Simulation summary

We ran GGA-PBEsol on orthorhombic CaO3 in Aea2 and found that its static dielectric constant ε0 is 9.6. We ran GGA-PBEsol on trigonal CdZn2Se2Te in P3m1 and found that its min. optical phonon freq. at Γ (imag. as negative) is 29.37 cm⁻¹. We ran PBEsol+DMFT on Cr2FeIr9 in P-3m1 and found that its largest long-lived d-shell local moment in the paramagnetic state is 1.633 μ_B, its maximum equal-time d-shell moment is 2.351 μ_B and its quasiparticle mass enhancement is 1.868. We ran LDA on trigonal Al2BAs3 in P3m1 ([0001] axis strained uniaxially by -0.5%) and found that its cell volume per atom is 19.3 Å³ per atom. We ran r²SCAN on rhombohedral Mg5ZnO6 in R32 ((0001) in-plane biaxial strain of -1%) and found that its strain perpendicular to the (0001) plane is 0.729 %. When rhombohedral In4AlAs3Sb2 in R3m is calculated with MACE-MPA-0 (machine-learned potential), the polycrystalline shear modulus in the Voigt-Reuss-Hill approximation is 19.18 GPa, the E_VRH is 50.61 GPa, the elastic modulus C11 is 77.39 GPa, the elastic modulus C12 is 33.69 GPa, the elastic modulus C13 is 28.45 GPa and the elastic modulus C33 is 84.79 GPa. We ran PET-OMat-S (machine-learned potential) on TiCrNiAl in F-43m and found that its ΔHf is -0.23 eV/atom. We ran revM06 on monoclinic CuF3 in C2/m ((001) in-plane biaxial strain of -2.4%) and found that its net spin moment is 0.50 μB/atom.